{"formula": "Sr4Sn3O10", "sg": "I4/mmm", "xc": "r2SCAN+rVV10", "remark": "doubtful: it includes the strain energy of another functional's geometry", "formation energy [eV/atom]": -2.6}
{"formula": "hexagonal ScNi₃Ga₂", "sg": "#194", "xc": "BLYP", "remark": "doubtful: it includes the strain energy of another functional's geometry", "formation energy [eV/atom]": -0.5}
{"formula": "tetragonal Pb₄MgS₃Se₂", "sg": "#107", "xc": "PBEsol", "formation energy [eV/atom]": -0.7}
{"formula": "tetragonal CrPt₄", "sg": "#87", "xc": "PBEsol", "remark": "not the ground state", "formation energy [eV/atom]": -0.1}
{"formula": "Cs3Ag3P2", "sg": "R-3m", "xc": "PBEsol", "formation energy [eV/atom]": -0.3}
{"formula": "orthorhombic Al₂PAs", "sg": "#31", "xc": "HSE06", "remark": "doubtful: it includes the strain energy of another functional's geometry", "formation energy [eV/atom]": -0.7}
{"formula": "tetragonal Ru₂PtGa₃", "sg": "#123", "xc": "LDA", "remark": "doubtful: it includes the strain energy of another functional's geometry", "formation energy [eV/atom]": -0.4}
{"formula": "tetragonal Pt₄NiCd", "sg": "#123", "xc": "PBEsol", "formation energy [eV/atom]": -0.1}
{"formula": "tetragonal YSc₂GaC", "sg": "#123", "xc": "LAK", "remark": "doubtful: it includes the strain energy of another functional's geometry", "formation energy [eV/atom]": -0.7}
{"formula": "orthorhombic Sr₂PdLiAs₂", "sg": "#51", "xc": "r2SCAN", "remark": "doubtful: it includes the strain energy of another functional's geometry", "formation energy [eV/atom]": -1.1}
{"formula": "tetragonal MgAu₅P", "sg": "#123", "xc": "PBEsol", "formation energy [eV/atom]": -0.1}
{"formula": "monoclinic C₁₀H₄N₄S₄", "sg": "#14", "xc": "LDA", "remark": "doubtful: it includes the strain energy of another functional's geometry", "formation energy [eV/atom]": 0.1}
{"formula": "monoclinic W₂Mo₂P₅As₃", "sg": "#8", "xc": "MS1", "remark": "doubtful: it includes the strain energy of another functional's geometry", "formation energy [eV/atom]": -0.3}
{"formula": "monoclinic C₄H₉P₇", "sg": "#11", "xc": "HSE06+D3(BJ)", "formation energy [eV/atom]": 0.2}
{"formula": "monoclinic K₂InGaTe₄", "sg": "#5", "xc": "HSE06", "formation energy [eV/atom]": -0.8}
{"formula": "monoclinic Pb₂HgSnTe₄", "sg": "#10", "xc": "PBEsol", "formation energy [eV/atom]": -0.2}
{"formula": "CaZrSiGeO7", "sg": "P1", "xc": "HSE06", "formation energy [eV/atom]": -2.9}
{"formula": "CaMgAuSi2", "sg": "I-4m2", "xc": "r2SCAN-L", "formation energy [eV/atom]": -0.5}
{"formula": "Tl2Al2Se3S", "sg": "Pm", "xc": "r2SCAN", "formation energy [eV/atom]": -0.9}
{"formula": "rhombohedral IrCuNi₂Al₄", "sg": "#166", "xc": "LDA", "formation energy [eV/atom]": -0.7}
{"formula": "orthorhombic Pd₃Co₂", "sg": "#65", "xc": "PET-OMat-S (machine-learned potential)", "formation energy [eV/atom]": 0.0}
{"formula": "rhombohedral Ag₈In₃Bi", "sg": "#160", "xc": "AM05", "remark": "doubtful: it includes the strain energy of another functional's geometry", "formation energy [eV/atom]": 0.0}
{"formula": "monoclinic HfZn₃AlGa₂", "sg": "#12", "case": "C2/m configuration, 33% heteroatomic pairs", "xc": "PBEsol", "formation energy [eV/atom]": -0.2}
{"formula": "rhombohedral CaSnC₂O₆", "sg": "#148", "xc": "MACE-MPA-0 (machine-learned potential)", "formation energy [eV/atom]": -1.9}